{"compound": "polar orthorhombic hafnium dioxide", "space_group": "Pca21, orthorhombic", "system": "complex formed by a silicon atom occupying a hafnium lattice site and interstitial hydrogen, charge 0, spin 1/2, about C1 symmetry, nucleus: O with 1 Si at 1.64 Å and 2 Hf at 2.12 to 2.23 Å, 1.64 Å from the atom with the most spin", "method": "PBEsol on HSE06 geometries", "remark": "this charge is never the stable one; the electron may be partly the host's own", "isotropic ¹⁷O hyperfine constant A_iso [MHz]": -24.6, "anisotropic part b of the ¹⁷O hyperfine interaction (A∥ = a_iso + 2b) [MHz]": -5.39, "¹⁷O nuclear quadrupole coupling e²Qq/h [MHz]": 3.06, "Voronoi spin population of the atom [electrons]": 0.032}